First-principles data

Ca<sub>4</sub>PdN<sub>2</sub> (space group Cmcm, no. 63) was studied in DD-r²SCANH (remark: doubtful), where its computed maximum gap around the Fermi energy equals 1.080 eV and its computed ε(lowest unoccupied) − ε(highest occupied) equals 1.080 eV.